First-principles data

compound, space group, system, method, result
one-dimensional long-period superstructure Cu3Pd, "P4/mmm, #123", +1.8% shear deformation between [001] and [100], DFT-PBEsol, mean distance to the nearest neighbour 2.557 Å; shortest distance from Cu to its first shell of neighbours 2.551 Å; longest distance from Cu to its first shell of neighbours 2.611 Å
Co2Fe, "C2/m, #12", "(001) biaxial strain, ε_∥ = +3%, ε_⊥ = 0", DFT-PBEsol, mean distance to the nearest neighbour 2.450 Å; shortest distance from Fe to its first shell of neighbours 2.474 Å; longest distance from Fe to its first shell of neighbours 2.633 Å
GeSiC2, P3m1, on the lattice of SnSiC2, DFT-PBEsol, mean distance to the nearest neighbour 2.017 Å; mean distance from the Ge site to its 4 nearest neighbours 2.065 Å
GeSi5W3, "Fmm2, #42", "-3% strain along [001], no Poisson relaxation", DFT (r2SCAN), mean distance to the nearest neighbour 2.529 Å; shortest distance from Si to its first shell of neighbours 2.514 Å; longest distance from Si to its first shell of neighbours 2.647 Å
Ir2Mo2NiSi4, "P3m1, #156", constrained to the Mo2Co2NiSi4 lattice, DFT-PBEsol, mean distance to the nearest neighbour 2.290 Å; mean distance from the Ir site to its 8 nearest neighbours 2.388 Å
GeO4Si, "P63, #173", "(0001) biaxial strain, ε_∥ = -3%, ε_⊥ = 0", DFT-PBE, mean distance to the nearest neighbour 1.640 Å; shortest distance from O to its first shell of neighbours 1.607 Å; longest distance from O to its first shell of neighbours 1.746 Å
ZrTiO4, Cm, "+2.4% biaxial strain in the (010) plane, other dimensions held", DFT-PBEsol, mean distance to the nearest neighbour 1.930 Å; shortest distance from Ti to its first shell of neighbours 1.800 Å; longest distance from Ti to its first shell of neighbours 2.361 Å
O5VW, "I4mm, #107", constrained to the ZrWO5 lattice, DFT-PBEsol, mean distance to the nearest neighbour 1.912 Å; mean distance from the V site to its 5 nearest neighbours 1.957 Å
AlIn2N4Sc, "Cm, #8", "+2% strain along [100], no Poisson relaxation", DFT (r2SCAN), mean distance to the nearest neighbour 2.024 Å; shortest distance from Sc to its first shell of neighbours 2.063 Å; longest distance from Sc to its first shell of neighbours 2.182 Å
tungsten sulfoselenide, -, "two-dimensional crystal, uniaxial Δa/a_0 = +2.25%, with a the shortest lattice vector", DFT-PBE, mean distance to the nearest neighbour 2.461 Å; height between the outermost atoms 3.447 Å; shortest distance from W to its first shell of neighbours 2.412 Å; longest distance from W to its first shell of neighbours 2.576 Å; transverse strain in the plane -0.433 %
Co2Ni2PdPt3, "Pmm2, #25", "(100) biaxial strain, ε_∥ = -3%, ε_⊥ = 0", DFT-PBE, mean distance to the nearest neighbour 2.551 Å; shortest distance from Pd to its first shell of neighbours 2.579 Å; longest distance from Pd to its first shell of neighbours 2.699 Å
NbO8TiV2, "Pm, #6", "(010) biaxial strain, ε_∥ = +2%, ε_⊥ = 0", DFT-PBEsol, mean distance to the nearest neighbour 1.864 Å; shortest distance from V to its first shell of neighbours 1.774 Å; longest distance from V to its first shell of neighbours 2.000 Å